First-principles data

Q: What does DFT-HSE06 give for Cu5LuS4 (space group Pmc2_1)?
A: The theoretical direct band gap is 1.92 eV.

Q: What does DFT-r2SCAN give for IrMnSi (space group Pnma)?
A: The energy of the FM state above the lowest magnetic order (collinear or noncollinear) is 24 meV per magnetic atom.

Q: What does r2SCAN+U give for Mn3NaO6 (space group C2/m)?
A: The magnetization M is 0.00 μB/atom.

Task: estimate the DFT-PBE result for Rh8Y3B8 (space group C222).
Answer: cell volume per atom 14.9 Å^3/atom

Q: What does DFT-r2SCAN give for BiLuBa2O6 (space group R-3)?
A: The crystal density is 8.09 g/cm^3, the decomposition energy (negative if stable) is -98 meV/atom and the atomization energy per atom is 5.45 eV per atom.

Task: estimate the r2SCAN+rVV10 result for Tl2Cd3Se4 (space group P42/nnm).
Answer: ΔHf -0.54 eV per atom

Q: What does r2SCAN+rVV10 give for Ca2SiSe4 (space group Fd-3m)?
A: The magnetization M is 0.00 μB/atom.

Task: estimate the DFT-HSE06 result for TlBiSn2S6 (space group Pmn21).
Answer: theoretical direct band gap 1.80 eV